DFT results

Compound, Space group, System, Theory, Result
Hf-Mo-Cd compound Hf₂MoCd, P4/mmm, same cell size and shape as Hf₂MoIn, GGA-PBEsol, "elastic stiffness constant C13 93.65 GPa; elastic stiffness constant C33 140.2 GPa; elastic stiffness constant C44 46.23 GPa; VRH Poisson's ratio 0.327; speed of sound (longitudinal, polycrystalline) 3.926 km/s; S-wave velocity of the polycrystalline material 1.989 km/s"
SrPb₂As₂ (strontium lead arsenide), P3̄m1, same cell size and shape as SrCa₂As₂, SevenNet-0 (machine-learned potential), elastic stiffness constant C11 30.62 GPa; elastic stiffness constant C12 26.95 GPa; elastic stiffness constant C13 37.65 GPa; elastic stiffness constant C33 42.00 GPa; elastic stiffness constant C44 10.13 GPa